Calculated properties

B2 ScPt (Pm-3m), (110) surface, 11.5 Å film / HSE06 (remark: doubtful: it includes the strain energy of another functional's geometry) / surface energy 1.30 J/m²